* ordered Sn₀.₅Ge₀.₅Te(010) in No. 8, 6.4 Å thin film: HSE06@PBE calculated band gap 0.61 eV
* RuNiSi2 in P21, (100) surface, 9.1 Å film: WC calculated band gap 0.00 eV